Calculated properties

[rev-vdW-DF2] Mg2CdSn5Se8 (Pm): mean bond length between the Se site and its 4 nearest neighbours = 2.835 Å
[GGA-PBEsol] hexagonal CaSeO4 (P6_222, hexagonal) (remark: doubtful): mean bond length between the Se site and its 4 nearest neighbours = 1.650 Å
[GGA-PBEsol] MgZn3Se4 (Cm): mean bond length between the Se site and its 4 nearest neighbours = 2.475 Å
[GGA-PBEsol] MgCd2ZnSe4 (Cm): mean bond length between the Se site and its 4 nearest neighbours = 2.576 Å
[GGA-PBEsol] kieserite-type MgH2SeO5: mean bond length between the Se site and its 4 nearest neighbours = 1.653 Å
[r²SCAN] MgZnSe2 (Cm): mean bond length between the Se site and its 4 nearest neighbours = 2.516 Å
[GGA-PBEsol] tetragonal BeSeO4 (I-4, tetragonal), lattice fixed to that of BeSO4 (remark: doubtful): mean bond length between the Se site and its 4 nearest neighbours = 1.658 Å
[GGA-PBEsol] monoclinic CdHg2Zn3Se6 (Cm, monoclinic): mean bond length between the Se site and its 4 nearest neighbours = 2.551 Å